DFT results

At the DFT (r2SCAN) level, a regular Ge-Ge bond with added H near the interface of GeO2 on Ge(001) (model 2) (0.0 Å into the Ge from interface 1) (remark: one site in one model; shallow levels aren't counted; the passivant doesn't stay bonded at the defect) shows a single stable charge state over the full range of E_F in the Ge gap of 1 e.